Computed values

formula	symmetry	functional	C44 [GPa]	Voigt-Reuss-Hill Poisson ratio ν_VRH
TiAgCuAl	F-43m	DFT (r2SCAN)	82.71	0.364